## corundum (aluminium oxide), silicon–calcium defect pair (SiAl–CaAl), charge +2, spin 1, about C1 symmetry, nucleus: O with 4 Al at 1.88 to 2.15 Å and 1 O at 2.13 Å, 7.14 Å from the atom with the most spin
DD-PBE0 on HSE06 geometries results
¹⁷O hyperfine coupling (A_xx + A_yy + A_zz)/3: -32.3 MHz
electron–nuclear dipolar coupling constant T for ¹⁷O (A∥ = A_iso + 2T): -41.6 MHz
e²qQ/h for ¹⁷O: -8.83 MHz
Voronoi atomic spin population ρ: 0.505 electrons

## monoclinic HfO2 (P21/c), Ta on Hf's site next to Zr on Hf's site, charge -1, spin 1, about C1 symmetry, nucleus: O with 2 Hf at 2.00 to 2.08 Å and 1 Ta at 2.12 Å, 2.12 Å from the atom with the most spin
PBEsol on HSE06 geometries results
¹⁷O hyperfine coupling (A_xx + A_yy + A_zz)/3: 3.31 MHz
electron–nuclear dipolar coupling constant T for ¹⁷O (A∥ = A_iso + 2T): -1.47 MHz
e²qQ/h for ¹⁷O: -1.63 MHz
Voronoi atomic spin population ρ: 0.077 electrons

## monoclinic zirconium oxide (#14), hydrogen–calcium defect pair (Hᵢ–Ca_Zr), charge 0, spin 1/2, about C1 symmetry, nucleus: O with 1 H at 1.83 Å, 2 Zr at 2.02 to 2.09 Å and 1 Ca at 2.25 Å, 2.77 Å from the atom with the most spin
HSE06 results
remark: this charge is never the stable one
¹⁷O hyperfine coupling (A_xx + A_yy + A_zz)/3: -3.88 MHz
electron–nuclear dipolar coupling constant T for ¹⁷O (A∥ = A_iso + 2T): -3.26 MHz
e²qQ/h for ¹⁷O: 1.52 MHz
EFG asymmetry parameter η: 0.27
Voronoi atomic spin population ρ: 0.017 electrons
atomic s spin population ρ_s (PAW sphere): 0.001 electrons